Simulation summary

Compound  Space group  Case  Method  Remark  Result
hydroxylated (101) surface of α-cristobalite SiO2, 4.9 OH nm⁻², all single silanols  -  reaction O-ZrCl3* + NH3 → O-ZrCl2(NH2)* + HCl (co-reactant's ligand exchange; following O-H* + ZrCl4 → O-ZrCl3* + HCl; the grafted Zr is bonded to one O and one OH of the surface), periodic surface cell, 1.63 nm²  r2SCAN+rVV10  this method missed its lab check on barriers  Ea from the adsorbed state 1.83 eV; ETS relative to separated reactants 0.63 eV; reverse barrier from the adsorbed products 0.00 eV; ΔE‡_overall, largest rise from any state to a subsequent one, desorption step included 2.17 eV
surface-hydroxylated m-HfO2(-111) (2.3 OH_t and 2.3 OH_br per nm²)  -  surface O atom (bonded to 2 Hf, and to Hf of the adsorbate; 0.7 Å below the adsorbate-free surface's top heavy atom; one of 2 alike) beside the adsorbed product of the step O-H* + O-HfI3* → (O)2HfI2* + HI (earlier: HfI4 binds at O-H and loses I as HI), θ = 0.76 nm⁻²  r2SCAN ΔSCF on r2SCAN+rVV10 geometries  its lab check passed, but had no case like this; the product may have lower forms  O 1s binding energy (referenced to the vacuum level of the adsorbate-free surface, calibrated to one measured line) 535.20 eV; ΔBE(O 1s) vs. the substrate peak 0.00 eV; O 1s BE shift from the substrate line (initial-state part only) -0.06 eV; final-state contribution to the O 1s core-level shift relative to the substrate peak 0.06 eV
AlN(0001) fully covered by NH2 and NH3 in a 3:1 ratio, one per top Al site  -  reaction N-H* + Mo(NtBu)2(NMe2)2 → N-Mo(NtBu)2(NMe2)* + HNMe2 (Mo(NtBu)2(NMe2)2 = bis(tert-butylimido)bis(dimethylamido)molybdenum), simulation cell cross-section 1.00 nm²  rev-vdW-DF2//r2SCAN+rVV10  not checked against measurements; the polar slab has an unscreened field  overall energy change of reaction from isolated reactants to isolated products -0.41 eV
Ru  P63/mmc  randomly placed interstitial H atoms, 12.0 per 100 lattice sites  PBEsol  -  crystal density 12.5 g/cm³; volume dilatation referred to a perfect lattice of as many sites (uncertain by no less than 0.5 percentage points) 1.9 %
RP Sr2TiO4  -  (001) film clamped to the lattice of SrMoO3, space group Fmm2, the ideal Ruddlesden-Popper cell's axes a ≤ b  LDA  not checked against measurements; functionals disagree on how polar it is; its symmetry isn't settled  average polar displacement of Ti along a 0.017 Å; mean Ti polar displacement along the b axis 0.017 Å; average polar displacement of Ti along c 0.000 Å
diamond cubic Si  Fd-3m  Fe-H pair (Fe_i–H_i), charge +2, Cs symmetry, local vibrational mode: the only one found about its light atoms, an asymmetric Si-H-Si stretch  r2SCAN  further local modes may be missing  fraction of the mode's kinetic energy localized on the defect's H atom 0.99; angular deviation from ⟨111⟩ of the motion of the hydrogen atom in the defect 0 °
Σ3(55-7)/(-1-13)[1-10] asymmetric tilt GB in diamond cubic Ge  -  -  PBEsol  not checked against measurements; a lower structure may exist; may not be converged; may depend on the cell's size  interfacial work of separation 1.77 J/m²
WS2  -  S PKA, 2H polytype, bonded to 3 W, 150-atom cell at 0 K, at r2SCAN+rVV10's lattice, kicked about 3° off the line of one of its bonds, towards that neighbour, 3° from pointing at a bonded neighbour, 47° from the c axis, on a line that passes 0.1 Å from the W atom 2.4 Å ahead, one trajectory after a recoil of 17.2 eV  r2SCAN molecular dynamics  -  potential energy increase ΔU with respect to the ideal lattice after 39.31 fs 6.26 eV; potential energy increase ΔU with respect to the ideal lattice after 58.34 fs 11.25 eV; potential energy increase ΔU with respect to the ideal lattice after 87.39 fs 13.68 eV; potential energy increase ΔU with respect to the ideal lattice after 135.16 fs 14.56 eV; potential energy increase ΔU with respect to the ideal lattice after 201.01 fs 13.29 eV; potential energy increase ΔU with respect to the ideal lattice after 296.56 fs 13.21 eV
gaseous InMeBr  -  name: bromo(methyl)indium  ωB97X-D3(BJ)  -  Hirshfeld atomic charge of In 0.42 e; Hirshfeld partial charge on the methyl (Me) ligand -0.12 e; Hirshfeld atomic charge of Br -0.30 e; In Hirshfeld spin population 0.64; methyl Hirshfeld spin population 0.25; Br Hirshfeld spin population 0.11
cyclo[CH2CH2CH2CH2CH2]* + * → cyclo[CH2CH2CH2CH2CH]* + H* over Ir(111)  -  -  harmonic transition-state theory on r2SCAN+rVV10//rev-vdW-DF2  the same calculation in rev-vdW-DF2 missed its lab check on barriers  log₁₀ of the forward rate constant kf (s⁻¹) at 200 °C 7.7; log₁₀ of the forward rate constant kf (s⁻¹) at 300 °C 8.7; log₁₀ of the forward rate constant kf (s⁻¹) at 400 °C 9.4; common logarithm of the rate constant of the back reaction in s⁻¹ per site, at 300 °C and unit coverages 6.4; log10 of the fraction of gas-phase collisions with the surface that lead to reaction at 300 °C -0.6
amorphous Al2O3 surface with F at an areal density of 7.2 atoms/nm²  -  Al atom (bonded to 2 C, and to F of the surface) of intact adsorbed AlMe3, θ = 0.90 nm⁻²  r2SCAN ΔSCF on r2SCAN+rVV10 geometries  its lab check passed, but had no case like this; one small patch, and a learned potential made the glass; the surface is metastable, as it has a lower form; partly dissociated, with a bond stretched by over 18%; its calibration, in a metal, may not carry over; at best metastable, as a reacted form is lower; a bond of the surface opens  Al 2p3/2 binding energy (referenced to the vacuum level of the adsorbate-free surface, calibrated to one measured line) 80.66 eV
tetragonal MoSi2  I4/mmm  hydrogen atoms inserted at random interstitial positions, 3.2 for every 100 atomic sites of the perfect crystal  LDA on PBEsol geometries  -  Fermi-level DOS per atom 0.13 states/(eV atom)
a-InGaZnO4 at a low density of 5.53 g/cm³  -  Ga atom (bonded to 4 O; 3.23 Å from the defect) at interstitial H (charge -1; as H on metal; nearest metals In at 1.9 Å, In at 2.0 Å, Zn at 2.2 Å, Ga at 3.2 Å and Zn at 3.3 Å)  r2SCAN  not checked against measurements; a learned potential made the glass; usually not the lowest form at this charge; without the cell's charged background, about 0.2 eV higher per unit of positive charge; with the core hole its sign may differ  initial-state chemical shift of the Ga 1s binding energy from its mean in the defect-free film 0.03 eV; initial-state contribution to the Ga 1s binding energy shift, referenced to the same atom with no defect present 0.02 eV
gaseous RuOCl4⁻  -  doublet, anion of: tetrachlorooxoruthenium  ωB97X-D3(BJ)  -  max. bond angle Cl-Ru-O 115 °
the reaction AlH(Cp)* → AlH* + (Cp)* on Al/Rh-terminated RhAl(110)  -  -  harmonic transition-state theory on rev-vdW-DF2  this method missed its lab check on barriers  log₁₀ of the forward rate constant kf (s⁻¹) at 200 °C 10.5; log₁₀ of the forward rate constant kf (s⁻¹) at 300 °C 11.0; log₁₀ of the forward rate constant kf (s⁻¹) at 400 °C 11.4; common logarithm of the rate constant of the back reaction in s⁻¹ per site, at 300 °C and unit coverages 10.5
t-ZrO2 (112) slab in vacuum (P42/nmc, 8 cation layers)  -  top and bottom surfaces each with 2 H2O added per 37 Å², Miller indices of the 3.6 × 3.6 × 5.2 Å cell  PBEsol on r2SCAN+rVV10 geometries  not checked against measurements; it may have no barrier to the lower form; sensitive to the arrangement of H; only metastable  magnitude of the vacuum-level offset between the two faces 0.00 eV